Crystal & Case & Theory & Remark & Result \\
\hline
(101) surface of α-cristobalite SiO$_{2}$ with 4.9 Q³ silanols/nm² & band of the O-H stretch of weakly hydrogen-bonded OH bonded to Si (3 modes per cell) at the reacting site before the step O-H* + Hf(OMe)4 → O-Hf(OMe)3* + MeOH, cell covering 1.6 square nanometres & r²SCAN+rVV10 & such values missed their lab check in r2SCAN+rVV10 & intensity-weighted band centre (harmonic) 3696 cm^-1; harmonic wavenumber after deuteration (H → D) 2692 cm^-1 \\
otherwise H-covered Si(001)-2×1 & band of the rock of SiH3 bonded to Si (2 modes per cell) at the reacting site after the step Si2H6(g) → Si2H5* + H* (at the two atoms of one dimer (bare Si and bare Si)), 2.4 nm² cell & PBEsol & the product may have lower forms & intensity-weighted band centre (harmonic) 479 cm^-1 \\